First-principles data

Compound & Space group & Case & Method & Result \\
\hline
rock-salt TiN & Fm-3m & Lu substituting for Ti, 1 in 16 & PBEsol+U & N(E) within ~0.4 eV of E$_F$ 0.384 states/eV per atom \\
Sc2SiSe & Cmcm & (010) surface, 10.4 Å film & r²SCAN & N(E) within ~0.2 eV of E$_F$ 0.433 states/eV per atom \\